- ThOsH₆ [R3̄m, rhombohedral]: DFT-HSE06 Debye temperature Θ_D from the average sound velocity 406.4 K
- Cu₃In₂AlO₆ [C2/m, monoclinic]: DFT-PBEsol Debye temperature Θ_D from the average sound velocity 413.8 K
- Cr₂CP₂ [R3̄m, rhombohedral]: HSE06+D3(BJ) Debye temperature Θ_D from the average sound velocity 697.7 K
- Ca₂RuIrGaSi [Pmm2, orthorhombic]: DFT-HSE06 Debye temperature Θ_D from the average sound velocity 331.2 K
- Li2CdSnBr6 [R3]: DFT-PBEsol Debye temperature Θ_D from the average sound velocity 165.4 K
- Mg₂Y [I4/mmm, tetragonal]: DFT (LDA) Debye temperature Θ_D from the average sound velocity 308.7 K
- CsRbGa₂S₄ [C2, monoclinic]: PET-OMAD-S (machine-learned potential) Debye temperature Θ_D from the average sound velocity 157.9 K
- CaGeTeSe [P2/m, monoclinic]: PET-MAD-S 1.6 (machine-learned potential) Debye temperature Θ_D from the average sound velocity 283.1 K